Simulation summary

formula; space group; system; method; remark; result; measured
thortveitite-type indium germanate; -; -; B3LYP; -; "calculated maximum gap around the Fermi energy 3.891 eV; calculated ε(lowest unoccupied) − ε(highest occupied) 3.891 eV"; band gap 4.43 eV
(112̄0) hexagonal Ru₂Co surface; #187; 4.0 Å thick layer; r²SCAN+rVV10; -; electron work function 4.37 eV; -
triclinic CsGeBrI₂; #1; neutral I-on-Ge antisite defect (I_Ge), relative to the pure elements, supercell of 30 atoms; HSE; doubtful: it includes the strain energy of another functional's geometry; ΔE_f 2.17 eV; -
tetragonal Sr₂MgIr₄Ge₃; #115; neutral H at an interstitial site (Hᵢ), relative to the pure elements, supercell of 30 atoms; optB88-vdW; doubtful: it includes the strain energy of another functional's geometry; ΔE_f 0.16 eV; -
trigonal Hf₂C; #164; -; vdW-DF2; -; mean density of states in a window of roughly ±0.4 eV centred on E_F 0.783 states/eV per atom; -
Y7Ga3N2; P2/m; Cd substituting for Ga (16-fold site), 1 in 6; GGA-PBEsol; -; mean density of states in a window of roughly ±0.4 eV centred on E_F 0.535 states/eV per atom; -
(100) tetragonal Zr₂Ni₂Ag surface; #127; 10.5 Å thick layer; r²SCAN; -; electron work function 3.60 eV; -
Mg3Pd4Al; I4/mmm; neutral Al-on-Pd antisite, 32-atom cell, from the pure elements; PET-MAD-S 1.6 (machine-learned potential); -; ΔE_f 1.57 eV; -